Compound	Case	Method	Shortest Pt–Mo interatomic distance involving the solute [Å]	Bader charge of solute Pt [e]	Site volume of the Pt solute from Voronoi tessellation [Å^3]
Pt segregated at the Σ5 (210)[001] symmetric tilt grain boundary in bcc Mo	lowest-energy site, one solute atom per 0.89 nm²	r2SCAN meta-GGA	2.57	-1.38	15.5